Computed values

## an O vacancy in amorphous InGaZnO4 (cooled at 3 K/ps), 168-atom sample no. 2
HSE06 (relaxed in HSE06) + transition-state theory with r2SCAN prefactors results
remark: a learned potential made the glass; not checked against measurements; corrected for the glass's own relaxation
activation energy of diffusion for the defect in the +2 charge state, 100–400 °C: 1.55 eV
lg(D<sub>0</sub> / cm² s⁻¹), charge state +2, Arrhenius fit over 100–400 °C: 0.6